Crystal; Case; Method; Remark; Result
BCl3 on the Ge(100)-(2×1):Cl surface, one Cl on every dimer atom; undissociated, 0.78 molecules/nm²; r²SCAN+rVV10; -; "Bader charge on the adsorbate (net, positive for electron loss) 0.00 e; vacuum level shift ΔE_vac due to adsorption 0.03 eV"
C7H5O2⁻ anion in water; "singlet; ligand, in any protonation state: benzoate"; B3LYP-D4/C-PCM with no outer waters; -; zero-point energy correction 269.1 kJ/mol
bare (10-10) facet of hexagonal wurtzite ZnO; "surface O atom (bonded to 3 Zn, and to Mo of the adsorbate; 0.1 Å above the adsorbate-free surface's top heavy atom; O-Zn 2.08 to 2.12 Å, O-adsorbate Mo 1.96 Å) beside the adsorbed product of the step MoO2Cl2 → MoO2Cl* + Cl*, surface coverage 0.75 nm⁻²"; r²SCAN ΔSCF on r²SCAN+rVV10 geometries; "its lab check passed, but had no case like this; the product may have lower forms"; "binding energy Eb of the oxygen 1s level with respect to the vacuum level of the surface without adsorbates (calibrated to one measured line) 536.21 eV; O 1s binding energy shift relative to the substrate peak 0.74 eV; initial-state O 1s chemical shift referenced to the substrate signal 0.85 eV; final-state component of the O 1s CLS (referenced to the substrate line) -0.11 eV"
CHCCCHCHC(a) → CCHCHCCC(a) + H(a) on IrAl(110)-Al/Ir; -; harmonic transition-state theory on optB88-vdW//rev-vdW-DF2; the same calculation in rev-vdW-DF2 missed its lab check on barriers; "log₁₀ of the forward rate constant kf (s⁻¹) at 200 °C 4.8; log₁₀ of the forward rate constant kf (s⁻¹) at 300 °C 6.3; log₁₀ of the forward rate constant kf (s⁻¹) at 400 °C 7.4; log10 of the reverse rate coefficient in s⁻¹ per surface site at 300 °C, for unit coverages of the reacting species 3.7"
corundum (alumina); (Si_Al + v_Al) complex, charge -1, spin 1/2, about C1 symmetry, nucleus: Al with 6 O at 1.84 to 1.99 Å, 1.99 Å from the atom with the most spin; r²SCAN on HSE06 geometries; -; "quadrupole coupling constant CQ(²⁷Al) 4.03 MHz; ∫(ρ↑ − ρ↓) dV over the atom's Voronoi cell -0.006 electrons"
electron-impact dissociative attachment of MoCl3Br2 gas forming MoCl2Br2 and Cl⁻; -; PBE0-D3(BJ)//ωB97X-D3(BJ); not checked against measurements; thermochemical threshold at 0 K -1.67 eV
one Zr atom on free-standing pristine monolayer 1T-HfS2; -; RPBE on r²SCAN+rVV10 geometries; not checked against measurements; "permeation barrier across the sheet, referenced to the landing site 2.71 eV; through-sheet diffusion barrier from the deepest site 2.80 eV"
gas-phase ion-pair formation e⁻ + SnCl3(NHMe) → SnCl3⁻ + NHMe⁺ (rearranged) + e⁻; -; PBE0-D3(BJ)//ωB97X-D3(BJ); not checked against measurements; thermochemical threshold at 0 K 4.68 eV